Crystal  Space group  Case  Method  Result
tetragonal LiHgPO4  P-42_1m  p-type carriers  r²SCAN + SOC  600 K Seebeck coefficient when doped to 1e+18 carriers per cubic centimeter 785 μV/K; 600 K Seebeck coefficient when doped to 1e+19 carriers per cubic centimeter 586 μV/K; 600 K Seebeck coefficient when doped to 1e+20 carriers per cubic centimeter 388 μV/K; 600 K Seebeck coefficient when doped to 1e+21 carriers per cubic centimeter 192 μV/K
hexagonal Ba3MgRu2O9  P6_3/mmc  -  r²SCAN and HSE06  optical permittivity ε_opt 4.82; lattice contribution to the static dielectric constant 13.0; index of refraction (n) 2.20; birefringence Δn 0.198; normal-incidence reflectance below the band gap 0.140; α_e 27.3 Å³ per formula unit